Calculated properties

| formula | space group | functional | result |
|---|---|---|---|
| Fe5 Ni1 | Cmmm, orthorhombic | r2SCAN | partial DOS of Fe 3d states at EF per eV and Fe atom 0.39; partial DOS of Ni 3d states at EF per eV and Ni atom 0.60 |
| ordered Ba0.5Ca0.5Pt5 | Pmmm, orthorhombic | r2SCAN | partial DOS of Ba 5d states at EF per eV and Ba atom 0.11; partial DOS of Ca 3d states at EF per eV and Ca atom 0.075; partial DOS of Pt 5d states at EF per eV and Pt atom 0.54 |
| Ag3 Al1 Te4 | I-42m, tetragonal | r2SCAN+rVV10 | partial DOS of Ag 4d states at EF per eV and Ag atom 0.31; partial DOS of Al 3p states at EF per eV and Al atom 0.062; partial DOS of Te 5s states at EF per eV and Te atom 0.008; partial DOS of Te 5p states at EF per eV and Te atom 1.10 |
| Ag1 Cu1 Mg2 | Fm-3m, cubic | r2SCAN | partial DOS of Cu 3d states at EF per eV and Cu atom 0.052; partial DOS of Ag 4d states at EF per eV and Ag atom 0.026 |
| Co1 Mo1 Ni4 | C2/m, monoclinic | r2SCAN | partial DOS of Mo 4d states at EF per eV and Mo atom 0.69; partial DOS of Co 3d states at EF per eV and Co atom 0.85; partial DOS of Ni 3d states at EF per eV and Ni atom 0.52 |
| As1 Ni1 P1 | P213, cubic | r2SCAN | partial DOS of Ni 3d states at EF per eV and Ni atom 0.12; partial DOS of As 4s states at EF per eV and As atom 0.011; partial DOS of As 4p states at EF per eV and As atom 0.13; partial DOS of P 3p states at EF per eV and P atom 0.12 |
| Au6 Ba1 Bi2 | Immm, orthorhombic | r2SCAN+rVV10 | partial DOS of Ba 5d states at EF per eV and Ba atom 0.37; partial DOS of Au 5d states at EF per eV and Au atom 0.075; partial DOS of Bi 6s states at EF per eV and Bi atom 0.014; partial DOS of Bi 6p states at EF per eV and Bi atom 0.70 |
| Ga1 P1 Ti4 | P4/mcc, tetragonal | r2SCAN | partial DOS of Ti 3d states at EF per eV and Ti atom 0.59; partial DOS of Ga 4s states at EF per eV and Ga atom 0.013; partial DOS of Ga 4p states at EF per eV and Ga atom 0.18; partial DOS of P 3p states at EF per eV and P atom 0.060 |
| Al2 Au1 Cr1 | P4/mmm, tetragonal | r2SCAN | partial DOS of Cr 3d states at EF per eV and Cr atom 0.61; partial DOS of Au 5d states at EF per eV and Au atom 0.086; partial DOS of Al 3p states at EF per eV and Al atom 0.21 |
| Ir3 Si7 Sr1 | R-3c, rhombohedral | r2SCAN | partial DOS of Sr 4d states at EF per eV and Sr atom 0.20; partial DOS of Ir 5d states at EF per eV and Ir atom 0.20; partial DOS of Si 3p states at EF per eV and Si atom 0.20 |
| Y2RuPt3Ge4 | P-4m2 | r2SCAN | partial DOS of Y 4d states at EF per eV and Y atom 0.53; partial DOS of Ru 4d states at EF per eV and Ru atom 0.46; partial DOS of Pt 5d states at EF per eV and Pt atom 0.17; partial DOS of Ge 4s states at EF per eV and Ge atom 0.062; partial DOS of Ge 4p states at EF per eV and Ge atom 0.22 |
| BaPdAuGa2 | P4/nmm | r2SCAN | partial DOS of Ba 5d states at EF per eV and Ba atom 0.63; partial DOS of Pd 4d states at EF per eV and Pd atom 0.21; partial DOS of Au 5d states at EF per eV and Au atom 0.10; partial DOS of Ga 4s states at EF per eV and Ga atom 0.052; partial DOS of Ga 4p states at EF per eV and Ga atom 0.79 |
| As1 La4 Rh1 Te2 | P2/m, monoclinic | r2SCAN+rVV10 | partial DOS of Te 5p states at EF per eV and Te atom 0.079 |
| Ga16 Rh3 | Ccce, orthorhombic | r2SCAN | partial DOS of Rh 4d states at EF per eV and Rh atom 0.18; partial DOS of Ga 4s states at EF per eV and Ga atom 0.064; partial DOS of Ga 4p states at EF per eV and Ga atom 0.14 |
| Ga2 K2 Sn1 | I4/mmm, tetragonal | r2SCAN | partial DOS of Ga 4s states at EF per eV and Ga atom 0.046; partial DOS of Ga 4p states at EF per eV and Ga atom 0.094; partial DOS of Sn 5s states at EF per eV and Sn atom 0.030; partial DOS of Sn 5p states at EF per eV and Sn atom 0.70 |
| SmPd3S4 | Pm-3n | r2SCAN | partial DOS of Sm 5d states at EF per eV and Sm atom 0.023; partial DOS of Pd 4d states at EF per eV and Pd atom 0.53; partial DOS of S 3p states at EF per eV and S atom 0.31 |